orthorhombic PdS₂, 2D sheet, number of layers: 1; DFT-r2SCAN; E_vac − E_VBM: 5.81 eV
InB2N3 [R-3c], sheet, 3 layers; PBE+D2; E_vac − E_VBM: 5.41 eV
Si₃N₄, film with its surfaces parallel to the (0001) planes, ~7 Å thick, outermost N replaced by P; DFT (LDA); E_vac − E_VBM: 6.11 eV
CrSBr [#59], 2D sheet, 2-layer; rSCAN; E_vac − E_VBM: 6.44 eV
γ-GaSe, 2D sheet, number of layers: 1; rev-vdW-DF2; E_vac − E_VBM: 5.99 eV; vs measured: GaSe (phase not stated): ionisation energy 5.4 eV
Hf3S4Se2, sheet; PW91; E_vac − E_VBM: 5.94 eV
GaAlAsSb(112̄0) surface [#156], 6.3 Å slab; DFT-PBE; E_vac − E_VBM: 5.06 eV
AlYO3 [P3m1], (11-20) surface, 9.9 Å film; HSE06@PBE; E_vac − E_VBM: 7.18 eV
Mg₂AsI(112̄0) surface [#156], 8.2 Å slab; HSE06@PBE; E_vac − E_VBM: 5.32 eV
AgInAsI(112̄0) surface [#160], 4.3 Å slab; DFT (LDA); E_vac − E_VBM: 5.49 eV
NaZnP(100) surface [#129], 12.0 Å slab; DFT-PBEsol; E_vac − E_VBM: 3.72 eV
cuprite-type Ag₂O(111) surface, 11.1 Å slab; DFT-PBE; E_vac − E_VBM: 5.08 eV